## monoclinic HfO₂ (#14), N on the O site neighboring F on the O site, charge -1, spin 1/2, on the O site with 4 Hf at a mean 2.20 Å and the O site with 3 Hf at a mean 2.08 Å, about C1 symmetry, nucleus: Hf with 7 O at 2.05 to 2.26 Å, 5.65 Å from the atom with the most spin
hybrid DFT (HSE06) results
local spin population from Voronoi analysis: 0.011 electrons
s contribution to the site's PAW-sphere spin magnetisation: 0.001 electrons
d contribution to the site's PAW-sphere spin magnetisation: 0.010 electrons

## 3C-SiC (#216), Cd on the Si site, q = -2, defect density 1×10²⁰ cm⁻³, without phonon-carrier scattering
r²SCAN + T-matrix and Boltzmann transport results
remark: this method missed its lab check on dopants that give free carriers; may not be converged in the phonon mesh
phonon thermal conductivity at 300 K with the defect's mass mismatch but unchanged force constants: 215 W/m·K

## wurtzite AlN (P63mc), O on N's site next to a vacancy of N, charge +1, spin 1/2, about Cs symmetry, nucleus: Al with 3 N at 1.88 to 1.92 Å, 2.92 Å from the atom with the most spin
hybrid DFT (HSE06) results
quadrupole coupling constant CQ(²⁷Al): 9.07 MHz
asymmetry parameter of the electric-field-gradient (EFG) tensor: 0.14
local spin population from Voronoi analysis: 0.100 electrons
s contribution to the site's PAW-sphere spin magnetisation: 0.004 electrons
Np↑ − Np↓ in the atom's PAW sphere: 0.012 electrons
d contribution to the site's PAW-sphere spin magnetisation: 0.011 electrons

## gaseous In(O)Me, name: methyloxoindium
B2GP-PLYP-D3(BJ)//ωB97X-D3(BJ) results
remark: not checked against measurements
vertical ionization energy: 8.96 eV
IE_ad: 8.68 eV
adiabatic electron affinity (EA_a): 0.56 eV

## bare C54-TiSi2(001), N atom (in N2; bonded to N) of reacted N2O (split into N2 (on Ti) and O (on Si and Ti)), coverage 0.64 per nm²
PBEsol ΔSCF on r²SCAN+rVV10 geometries results
remark: not checked against measurements; the thin slab distorts; the surface is metastable, as it has a lower form; other products may be lower
ΔEB(N 1s) vs. N bonded to N in N₂O(g), Φ of the adsorbate-free surface added: -5.78 eV

## amorphous InGaZnO_x (In/Ga/Zn molar ratio 5/1/3), Zn atom (neighbours O at 1.92, 1.99, 2.07 and 2.21 Å; H at 1.68 Å; nearest metal Zn at 2.77 Å; 1.68 Å from the defect) at interstitial H (charge -1; as H on metal; nearest metals Zn at 1.7 Å, In at 1.7 Å, Zn at 2.5 Å, In at 3.1 Å and In at 3.3 Å)
DFT (r2SCAN) results
remark: such values missed their lab check; a learned potential made the glass; usually not the lowest form at this charge
⁶⁷Zn C_Q: 24.7 MHz
EFG tensor asymmetry: 0.51

## amorphous InGaZnO₄, Ga atom (bonded to 4 O; 3.33 Å from the defect) at interstitial H (charge -1; as H on metal; nearest metals Zn at 1.7 Å, Zn at 1.8 Å, In at 2.2 Å, Zn at 2.5 Å and In at 3.2 Å)
HSE06 on r²SCAN geometries results
remark: such values missed their lab check; a learned potential made the glass; usually not the lowest form at this charge
nuclear quadrupole coupling constant C_Q of ⁷¹Ga: 18.2 MHz

## the gas-phase reaction WF6(OH2) → WF6 + H2O
r²SCAN-D4//PBE0-D3(BJ) results
remark: this method missed its lab check; a ligand is only loosely held
bond dissociation enthalpy at 298 K: 3.7 kJ/mol